First-principles data

Formula	System	Functional	Remark	C_Q(¹⁷O) [MHz]	Electric field gradient asymmetry parameter
low-density a-InGaZnO4 (ρ = 5.24 g/cm³)	O atom (bonded to 2 In and 1 Zn; 3.01 Å from the defect) at interstitial H (charge -1; as H on metal; nearest metals Zn at 1.6 Å, Zn at 1.7 Å, In at 3.3 Å, Zn at 3.4 Å and Zn at 3.4 Å)	r2SCAN meta-GGA	such values missed their lab check; a learned potential made the glass; usually not the lowest form at this charge	4.78	0.25